DFT results

When Sn2Si2Ge3C [No. 35] is calculated with DFT (r2SCAN) (remark: doubtful: two programs disagree under PBEsol), the ΔH_mix relative to Sn2Si5C (Cmm2) and Sn2Ge5C (Cmm2) is -32.06 meV per atom.